DFT results

gas-phase dissociative ionization e⁻ + MoCl(OMe) → Mo(OMe)⁺ + Cl + 2 e⁻
functional: ωB97M-V//ωB97X-D3(BJ)
remark: not checked against measurements
thermochemical threshold at 0 K: 11.45 eV

gas-phase DEA channel AlCl(NCO) + e⁻ → AlCl⁻ + NCO
functional: ωB97M-V//ωB97X-D3(BJ)
remark: not checked against measurements
thermochemical threshold at 0 K: 2.94 eV

gas-phase dissociative ionization e⁻ + GeMe(OMe)3 → GeMe(OMe)2⁺ + OCH3 + 2 e⁻
functional: PBE0-D3(BJ)//ωB97X-D3(BJ)
remark: not checked against measurements
thermochemical threshold at 0 K: 10.33 eV

the gas-phase dissociative ionization e⁻ + C3H8 → iPr⁺ + H + 2 e⁻, parent molecule: propane
functional: ωB97M-V//ωB97X-D3(BJ)
thermochemical threshold at 0 K: 11.37 eV

electron ionization of gaseous Y(OH)₃ with neutral loss of Y(OH)₂ to leave OH⁺ and 2 free electrons
functional: PBE0-D3(BJ)//ωB97X-D3(BJ)
remark: not checked against measurements
thermochemical threshold at 0 K: 18.05 eV

the gas-phase ion-pair formation e⁻ + IF6 → IF5⁺ + F⁻ + e⁻
functional: B2GP-PLYP-D3(BJ)//ωB97X-D3(BJ)
remark: not checked against measurements
thermochemical threshold at 0 K: 10.27 eV

electron-attachment-induced cleavage of vapor-phase SiHFClBr into neutral SiHFBr and the atomic chlorine anion
functional: B2GP-PLYP-D3(BJ)//ωB97X-D3(BJ)
remark: not checked against measurements
thermochemical threshold at 0 K: 1.23 eV

the gas-phase dissociative electron attachment e⁻ + HfMe3 → HfMe2 + CH3⁻
functional: ωB97M-V//ωB97X-D3(BJ)
remark: not checked against measurements; the spin-orbit correction may lower a closed shell slightly too much
thermochemical threshold at 0 K: 3.00 eV

gas-phase dissociative electron attachment e⁻ + As(NMe2) → As + NMe2⁻
functional: B2GP-PLYP-D3(BJ)//ωB97X-D3(BJ)
remark: not checked against measurements; a ground state's spin is unsure
thermochemical threshold at 0 K: 1.76 eV

gas-phase Ni(CO)₃⁺ production via e⁻ + Ni(CO)₃(NH₃) → Ni(CO)₃⁺ + NH₃ + 2e⁻
functional: r2SCAN-D4//ωB97X-D3(BJ)
remark: not checked against measurements; the double hybrid and the other functionals disagree
thermochemical threshold at 0 K: 9.44 eV

gas-phase dissociative ionization e⁻ + GaMe3(SMe2) → GaMe3⁺ + Me2S + 2 e⁻
functional: PBE0-D3(BJ)//ωB97X-D3(BJ)
remark: not checked against measurements
thermochemical threshold at 0 K: 9.03 eV

electron-induced fragmentation of gas-phase LiF into F⁺, a neutral lithium atom and 2 outgoing electrons
functional: CCSD(T)//ωB97X-D3(BJ)
remark: not checked against measurements
thermochemical threshold at 0 K: 23.23 eV